DFT results

| Compound | System | Functional | Remark | C_Q(¹⁷O) [MHz] |
|---|---|---|---|---|
| amorphous phase of In-Ga-Zn-O with 3:1:1 cation stoichiometry | O atom (bonded to 2 In and 2 Zn; 3.27 Å from the defect) at an O vacancy holding one H (charge -1; as H on metal; the missing O was bonded to 2 In and 1 Zn; nearest metals In at 1.6 Å, In at 2.1 Å, In at 2.2 Å, Zn at 2.6 Å and Zn at 3.1 Å) | HSE06 on r²SCAN geometries | such values missed their lab check; a learned potential made the glass; it may ionize in a larger cell; metals trap two of the electrons, and in HSE06 such forms are almost never as stable as charge +1 | -2.76 |